Simulation summary

Task: estimate the MACE-MPA-0 (machine-learned potential) result for tetragonal WRu4Al3 [I4/mmm] (-2.25% uniaxial strain along [100], other dimensions held).
Answer: applied uniaxial stress (σ > 0 for tension) -11.41 GPa

Q: What does WC give for cubic Au3Cu [Pm-3m] (-3% uniaxial strain along [111])?
A: The applied uniaxial stress (σ > 0 for tension) is -3.783 GPa.